{"formula": "bare Mo(110)", "case": "reaction Hf(NMe2)4 → Hf(NMe2)3* + NMe2* (Hf(NMe2)4 = tetrakis(dimethylamido)hafnium) at a full inhibitor layer of ethanol (bound by EtOH → C2H5O* + ½ H2; 5.9 per nm²), 1.54 nm² cell", "xc": "r²SCAN+rVV10", "remark": "not checked against measurements; a product has no bond to the surface, and might desorb", "reaction energy to the adsorbed products, relative to the separated reactants [eV]": 1.51}
{"formula": "the reaction CH2CH* → CH2* + CH* on Ru(10-15)", "xc": "r²SCAN+rVV10//rev-vdW-DF2", "remark": "not checked against measurements", "reaction energy with each species adsorbed separately [eV]": -0.46}